DFT results

[TPSS] Hf₂ZrTiSi₄ (space group Pm), -0.8% biaxial strain in the (010) plane: D(E) averaged from about 0.2 eV below to about 0.2 eV above EF = 0.247 states/eV per atom